DFT results

| Crystal | Space group | System | Functional | Remark | Result | lab value |
|---|---|---|---|---|---|---|
| Hf2V4AsP | Amm2 | 1 + 1 superlattice | PET-MAD-S 1.6 (machine-learned potential) | - | Debye temperature (elastic) 412.5 K | - |
| orthorhombic SbNbO4 | Cmc2_1 | - | HSE06 | - | calculated energy band gap 3.3 eV | SbNbO4 (Pna21): band gap = 3.1 eV (powder) |
| Rb4CuAgP2 | Amm2 | 2 + 2 superlattice | r2SCAN | - | average volume per atom 30 Å3/atom | - |
| monoclinic hafnium titanium tungsten nitride HfTiW4N2 | P2_1/m | m/n superlattice, m = 2, n = 2 | HSEsol | - | average volume per atom 13 Å3/atom | - |
| rhombohedral silver aluminum gallium oxide Ag2AlGaO4 | R-3m | m/n superlattice, m = 2, n = 2 | PBEsol | doubtful | harmonic mean of the directional hole effective masses 0.757 m_e | - |
| orthorhombic calcium lead selenide CaPb2Se3 | Immm | - | HSE06 | - | average volume per atom 28 Å3/atom | - |
| cubic lutetium aluminum oxide Lu3AlO | Pm-3m | - | r2SCAN | - | length of lattice vector a 4.586 Å; density 9.775 g/cm^3; mean nearest-neighbor separation 2.483 Å; average bond length from O to its 6 closest atoms 2.293 Å | - |
| monoclinic chromium titanium telluride Cr2TiTe4 | C2/m | - | r2SCAN | - | length of lattice vector a 14.47 Å; unit-cell parameter b 3.960 Å; lattice constant c 7.068 Å; density 6.186 g/cm^3; mean nearest-neighbor separation 2.759 Å; β (conventional cell) 118.6 ° | - |
| Hf2CrCd | P4/mmm | - | HSE06 | - | calculated energy band gap 0.0 eV | - |
| AgInSeS | R3m | 1 + 1 superlattice | WC | - | calculated energy band gap 0.0 eV | - |
| monoclinic Sn2Bi2Te3Se3 | Pm | m/n superlattice, m = 1, n = 1 | rSCAN | doubtful: it includes the strain energy of another functional's geometry | ΔEf -0.3 eV/atom | - |
| tetragonal Ta-Rh-Co-Cd compound TaRhCoCd | I-4m2 | - | PBEsol | - | length of lattice vector a 4.130 Å; lattice constant c 6.882 Å; density 12.88 g/cm^3; mean nearest-neighbor separation 2.688 Å; average bond length from Rh to its 12 closest atoms 2.766 Å | - |
| tetragonal Ta-V-Ir compound TaVIr2 | P4/mmm | m/n superlattice, m = 2, n = 2 | SOGGA | - | ΔEf -0.5 eV/atom | - |
| orthorhombic vanadium tin oxide VSnO4 | Cmmm | m/n superlattice, m = 1, n = 1 | AM05 | doubtful: it includes the strain energy of another functional's geometry | ΔEf -1.9 eV/atom | - |
| orthorhombic CdHgOTe | I2_12_12_1 | m/n superlattice, m = 1, n = 1 | PBEsol | - | calculated energy band gap 0.0 eV | - |
| monoclinic Nb2SnSiAs2 | P2_1/m | m/n superlattice, m = 2, n = 2 | r2SCAN | - | ΔEf -0.4 eV/atom | - |
| orthorhombic tantalum titanium silicide TaTiSi2 | Pmc2_1 | m/n superlattice, m = 2, n = 2 | PBEsol | - | average volume per atom 15 Å3/atom | - |
| wurtzite GaN | P6_3mc | - | r2SCAN | - | CBM effective mass 0.18 m_e | electron mass = 0.2 m_e |
| CaCdP | C2/m | - | PET-OMat-S (machine-learned potential) | - | Debye temperature (elastic) 284.2 K | - |
| 1T-MnSe2 | P-3m1 | - | HSE06 | - | magnetic moment 1.0 Bohr magnetons per atom | MnSe2 (P-3m1): saturation moment per atom = 1.3 μB (monolayer, film, approximate, MBE-grown on GaSe-seeded GaAs) |
| tetragonal Y-Zn-Al compound Y2ZnAl | P4/mmm | - | PBEsol | - | ΔEf -0.4 eV/atom | - |
| YScN2 | P4/mmm | 3 + 3 superlattice | PET-OMat-S (machine-learned potential) | - | ΔEf -1.8 eV/atom | - |
| monoclinic Ba2Sr2AgAuO4F2 | C2/m | m/n superlattice, m = 4, n = 4 | PBEsol | - | static εr 13 | - |
| tetragonal strontium platinum tin germanide SrPtSn2Ge | I4mm | - | HLE17 | - | DOS within ~0.4 eV of EF 0.324 states/eV per atom | - |